[r2SCAN] 4H-carborundum (P6_3mc), Mg dopant on a Si site adjacent to a vanadium dopant on a Si site, 4H polytype, charge state -1, first Si site: 4 C neighbours at 1.88–1.89 Å, second Si site: 4 C neighbours at 1.89–1.90 Å (remark: such values missed their lab check): initial-state C 1s binding-energy shift from the perfect crystal (one atom 1.2 Å from the defect's centre) = -0.56 eV, initial-state C 1s binding-energy shift from the perfect crystal (one atom 2.1 Å from the defect's centre) = -0.28 eV, initial-state C 1s binding-energy shift from the perfect crystal (mean over 2 atoms 2.6 Å from the defect's centre) = -1.63 eV, initial-state Si 2p binding-energy shift from the perfect crystal (mean over 2 atoms 2.7 Å from the defect's centre) = -0.59 eV, initial-state C 1s binding-energy shift from the perfect crystal (mean over 2 atoms 3.1 Å from the defect's centre) = -0.10 eV, initial-state C 1s binding-energy shift from the perfect crystal (one atom 3.5 Å from the defect's centre) = -1.50 eV